Calculated properties

Crystal, Symmetry, System, Functional, Remark, Result
monoclinic HfO2, P21/c, "Al on Hf's site next to Al on Hf's site, net spin 1 μB at charge +1 and 0 μB at charge 0", r2SCAN, "the same atoms are lower as another defect; from an extrapolated curve; such barriers missed their lab check, and real ones can be far lower", Marcus capture barrier (electron capture at charge +1) 2.44 eV
Si, -, "cadmium substitutional, net spin moment: 3 μB for charge +1, 2 μB for charge 0", HISS, "the spin is unsure; the carrier changes its orbital on the way; such barriers missed their lab check, and real ones can be far lower", Marcus capture barrier (electron capture at charge +1) 1.40 eV; Marcus capture barrier (hole capture at charge 0) 0.04 eV
bixbyite In2O3, Ia-3, "Mn on In's site, on the In site with 6 O neighbours at a mean 2.18 Å, net spin 3 μB at charge +1 and 4 μB at charge 0, in a metastable form at charge 0", HISS, "the carrier changes its orbital on the way; such barriers missed their lab check, and real ones can be far lower", Marcus capture barrier (electron capture at charge +1) 0.01 eV
4H-SiC, -, "pair made of magnesium at the silicon position and magnesium at the silicon position, hk configuration on the Si sublattice, M = 2 μB (q = 0) and 3 μB (q = -1), metastable geometry in the 0 charge state", DD-r²SCAN, "may be a broken-symmetry spin state; the spin is unsure; such barriers missed their lab check, and real ones can be far lower", Marcus capture barrier (hole capture at charge -1) 0.14 eV
cassiterite (SnO₂), -, "scandium at the tin position, net spin moment: 1 μB for charge 0, 0 μB for charge -1", HSE06, "the carrier changes its orbital on the way; from an extrapolated curve; such barriers missed their lab check, and real ones can be far lower", Marcus capture barrier (electron capture at charge 0) 0.27 eV; classical capture barrier from the configuration-coordinate curves (hole capture at charge -1) 0.06 eV; Marcus capture barrier (hole capture at charge -1) 0.07 eV
cubic diamond (C), -, "sodium substitutional, net spin moment: 1 μB for charge -2, 0 μB for charge -3", DD-r²SCAN, "an unsure charge correction; other motions may carry the capture; such barriers missed their lab check, and real ones can be far lower", Marcus capture barrier (electron capture at charge -2) 0.36 eV
rutile (TiO₂), -, "technetium at the titanium position, net spin moment: 2 μB for charge -1, 3 μB for charge -2", DD-r²SCAN, "other motions may carry the capture; depends on the cell's size; the host also self-traps holes; from an extrapolated curve; such barriers missed their lab check, and real ones can be far lower", Marcus capture barrier (hole capture at charge -2) 1.77 eV
gallium arsenide (GaAs), -, "sodium at the gallium position, net spin moment: 0 μB for charge 0, 1 μB for charge -1", HSE06, "the spin is unsure; may be a broken-symmetry spin state; other motions may carry the capture; from an extrapolated curve; such barriers missed their lab check, and real ones can be far lower", Marcus capture barrier (electron capture at charge 0) 1.11 eV
magnesium oxide (MgO), -, "cobalt at the magnesium position, total magnetic moment 0 μB for q = +1 and 1 μB for q = 0, metastable configuration at q = 0", HSE06, "the spin is unsure; a lower electronic state was found; a real capture probably passes through an excited state; such barriers missed their lab check, and real ones can be far lower", Marcus capture barrier (electron capture at charge +1) 0.97 eV; classical capture barrier from the configuration-coordinate curves (hole capture at charge 0) 0.19 eV; Marcus capture barrier (hole capture at charge 0) 0.13 eV
tetragonal GeO₂, -, "scandium at the germanium position, net spin moment: 1 μB for charge 0, 0 μB for charge -1", HISS, "from an extrapolated curve; such barriers missed their lab check, and real ones can be far lower", Marcus capture barrier (electron capture at charge 0) 1.26 eV; classical capture barrier from the configuration-coordinate curves (hole capture at charge -1) 0.06 eV; Marcus capture barrier (hole capture at charge -1) 0.07 eV
β-Ga₂O₃, No. 12, "pair made of a vacancy on the gallium sublattice and the hydrogen interstitial, Ga site surrounded by 4 O atoms averaging 1.84 Å away, m_tot(q = +1) = 1 μB, m_tot(q = 0) = 2 μB, q = +1 not in its ground-state configuration", DD-r²SCAN, "may be a broken-symmetry spin state; one charge is never the lowest (negative U); the spin is unsure; the carrier's state changes on the way, so the curve is extrapolated; such barriers missed their lab check, and real ones can be far lower", Marcus capture barrier (electron capture at charge +1) 1.03 eV
zinc selenide (ZnSe), -, "vacancy on the zinc sublattice, net spin moment: 1 μB for charge -1, 0 μB for charge -2", HISS, "from an extrapolated curve; such barriers missed their lab check, and real ones can be far lower", Marcus capture barrier (electron capture at charge -1) 1.51 eV; classical capture barrier from the configuration-coordinate curves (hole capture at charge -2) 0.23 eV; Marcus capture barrier (hole capture at charge -2) 0.12 eV